Calculated properties

r2SCAN+rVV10 gives iPrOH adsorbed on bare β-Ga2O3(010) (adsorbed without dissociation, 0.73/nm²) (remark: the surface is metastable, as it has a lower form) an adsorption energy, defined as E(adsorbate/surface) − E(surface) − E(free adsorbate) of -2.12 eV.